Simulation summary

Crystal, Symmetry, System, Theory, Remark, Result
α-aluminum oxide, -, "Y–Cl defect pair (Y_Al–Cl_O), charge +2, spin 1/2, about C1 symmetry, nucleus: O with 4 Al at 1.87 to 2.01 Å, 2.47 Å from the atom with the most spin", DD-PBE0 on HSE06 geometries, "the sign means little, as η is near 1", CQ(¹⁷O) -1.28 MHz
product-side complex on the gas-phase ligand-exchange pathway from TiF4 + In(CH3)3 to Ti(CH3)F3 + In(CH3)2F, -, singlet, ωB97X-D3(BJ), -, Ti–F separation for the bond that undergoes scission in the reaction 1.99 angstrom; Mayer bond order of the reaction's scissile Ti–F bond 0.48; In–C separation for the bond that undergoes scission in the reaction 4.21 angstrom; Mayer bond order of the reaction's scissile In–C bond 0.00; r_Ti–C (bond formed during the reaction) 2.04 angstrom; Mayer bond order for the titanium–carbon bond established in the course of the reaction 1.18
titanium mononitride (TiN), #225, "ordered substitutional alloy with Ta occupying 1/8 of the Ti sites, neutral Ti7TaN8 cell of symmetry Fm-3m, in tension along [100], other stresses relaxed", DFT-r2SCAN, -, strain perpendicular to both the pulling direction and [010] at 15% axial extension -2.2 %; strain perpendicular to both the pulling direction and [010] at 17.5% axial extension -2.5 %
MgO, Fm-3m, "Fe on Mg's site, charge +2, spin 2, about D4h symmetry, nucleus: O with 1 Fe at 1.90 Å and 5 Mg at 2.14 to 2.39 Å, 1.9 Å from the atom with the most spin, mean of 4 alike", r2SCAN on HSE06 geometries, -, CQ(¹⁷O) -4.81 MHz; net spin within the atom's Voronoi cell 0.046 electrons
substitutional Cl at the O site in low-density amorphous InGaZnO4 (ρ = 4.75 g/cm³), -, "at an O site originally bonded to Ga at 1.88 Å, Zn at 2.01 Å, In at 2.26 Å, In at 2.45 Å", DFT-HSE06, a learned potential made the glass; not checked against measurements; one site in one model, "Fermi level, counted upwards from the conduction band minimum, at which the ion takes two electrons and parts into a neutral O vacancy and a distant ion (charge +1) -0.17 eV"
baddeleyite-type hafnia, -, "Ca–C defect pair (Ca_Hf–C_O), charge 0, spin 1, on the O site with 3 Hf at a mean 2.08 Å, about C1 symmetry, nucleus: C with 1 O at 1.33 Å, 3 Hf at 2.34 to 2.75 Å and 1 Ca at 2.42 Å, part of the defect and with the most spin", PBEsol on HSE06 geometries, -, isotropic ¹³C hyperfine coupling constant 51.7 MHz; ¹³C anisotropic hyperfine parameter b (A∥ = a + 2b) -28.3 MHz; net spin within the atom's Voronoi cell 1.146 electrons
BaF2(111) facet, -, "reaction Ba* + 2 F* + 2 SiH4(g) → Ba vacancy + BaH2(g) + 2 SiH3F(g) at a top Ba atom (originally bonded to 7 F), 1.48 nm² cell", ωB97M-V//r2SCAN+rVV10, r2SCAN+rVV10 missed its lab check on which materials etch, net reaction energy per atom removed 8.64 eV
gaseous P(NHMe)3, -, name: tris(methylamino)phosphine, ωB97M-V//ωB97X-D3(BJ), -, weight of N-centered 2p orbitals in the vertical-ionization hole orbital 46 %; weight of P-centered 3p orbitals in the vertical-ionization hole orbital 29 %; weight of P-centered 3s orbitals in the vertical-ionization hole orbital 11 %; weight of H-centered 1s orbitals in the vertical-ionization hole orbital 6 %; r_rms of the orbital vacated on vertical ionisation 1.8 angstrom
otherwise Cl-covered Ge(001)-2×1, -, "reaction SnCl4(g) → SnCl3* + Cl* (dissociative adsorption) at the two atoms of one dimer (bare Ge and bare Ge), 2.56 nm² cell", RPBE//r2SCAN+rVV10, r2SCAN+rVV10 missed its lab check on barriers, "Ea (relative to the adsorbed state) 0.30 eV; relative energy of the transition state (zero = separated reactants) 0.55 eV; back-reaction barrier (largest minimum-to-saddle climb) 0.87 eV; ΔE‡_overall, largest rise from any state to a subsequent one 0.55 eV"
gaseous PCl2, -, name: phosphorus dichloride, G0W0@ωB97X-D3(BJ)//ωB97X-D3(BJ), not checked against measurements, "binding energy of occupied level 7, counted from the highest, with levels of like energy grouped 14.0 eV; binding energy of occupied level 8, counted from the highest, with levels of like energy grouped 15.1 eV; binding energy of occupied level 9, counted from the highest, with levels of like energy grouped 18.9 eV; binding energy of occupied level 10, counted from the highest, with levels of like energy grouped 19.8 eV; binding energy of occupied level 11, counted from the highest, with levels of like energy grouped 25.7 eV; binding energy of occupied level 12, counted from the highest, with levels of like energy grouped 27.0 eV"
gaseous In(NMe3), -, name: (trimethylamine)indium, r2SCAN-D4//ωB97X-D3(BJ), not checked against measurements; another form is lower in this method, adiabatic electron affinity (anion is a weakly bound complex of fragments) 0.17 eV; anion VDE (anion is a weakly bound complex of fragments) 0.53 eV
N2H4* → 2 NH2* on Cl-precovered Ru(0001) (5.9 Cl/nm²), -, slab cell with a surface area of 1.02 nm², harmonic transition-state theory on RPBE//rev-vdW-DF2, -, "log10 of the forward rate constant in s⁻¹ at 200 °C 8.4; log10 of the forward rate constant in s⁻¹ at 300 °C 9.3; log10 of the forward rate constant in s⁻¹ at 400 °C 9.9; log10 of the reverse rate constant in s⁻¹ at 300 °C, per site at unit coverages -0.2"